Calculated properties

Formula; Method; Remark; Result
Mo(C6H6)* dissociation to Mo* + C6H6* over Si-terminated Mo3Si(110); harmonic transition-state theory on RPBE//rev-vdW-DF2; "a much lower path may exist; DFT didn't follow the whole path"; "log10 of the rate constant of the forward reaction in s⁻¹ at 200 °C -18.4; log10 of the rate constant of the forward reaction in s⁻¹ at 300 °C -13.2; log10 of the rate constant of the forward reaction in s⁻¹ at 400 °C -9.5; log10 of the site-normalized backward rate constant in s⁻¹ at unit coverages, 300 °C -1.2"
the reaction HCl* → Cl* + H* on Si-terminated TiSi(210) (axes b < c < a); harmonic transition-state theory on optB88-vdW//rev-vdW-DF2; "the same calculation in rev-vdW-DF2 missed its lab check on barriers; the saddle is mainly another motion than the bond's breaking"; "log10 of the rate constant of the forward reaction in s⁻¹ at 200 °C 12.8; log10 of the rate constant of the forward reaction in s⁻¹ at 300 °C 12.8; log10 of the rate constant of the forward reaction in s⁻¹ at 400 °C 12.8; log10 of the site-normalized backward rate constant in s⁻¹ at unit coverages, 300 °C 2.2; reactive sticking coefficient at 300 °C (log10) 0.0"